Computed values

Formula	System	Functional	Remark	Result
α-cristobalite SiO2(101) slab with 4.9 single Si–OH groups per square nanometer of surface	reaction O-Zr(NEtMe)3* + N2H4 → O-Zr(NEtMe)2(NHNH2)* + HNEtMe (co-reactant's ligand exchange; following O-H* + Zr(NEtMe)4 → O-Zr(NEtMe)3* + HNEtMe; the grafted Zr is bonded to one O and one OH of the surface), 1.63 nm² cell	r²SCAN+rVV10	-	highest occupied level of the slab relative to the vacuum level before the reaction -4.76 eV; E_LUMO of the slab vs. vacuum (before the step) -1.18 eV
Ge(100)-(2×1), with one H on each dimer atom	etch step (*Ge)Ge(OH)3 + H2O(g) + NH3(g) → *GeH + Ge(OH)4(g) + NH3(g) (H2O breaking the last Ge-Ge back bond, with NH3 as the proton's relay; once the site has reacted with 2 H2O), 1.28 nm² cell	r²SCAN+rVV10	its k-points omit Γ, so the gap may be too wide; may include the relief of strain in an etched pit	highest occupied energy level of the slab relative to vacuum after the reaction step and removal of any gaseous product -4.94 eV; lowest unoccupied eigenvalue of the reacted slab, referenced to the vacuum level, with no gas-phase products present -3.44 eV